DFT results

When Ba3Mg6CuAg2In3 in Fmm2, #42 is calculated with SOGGA (remark: doubtful: it includes the strain energy of another functional's geometry), the mixing energy relative to BaMg2AgIn and BaMg2CuIn in the I4mm structure is 0.095 meV atom⁻¹.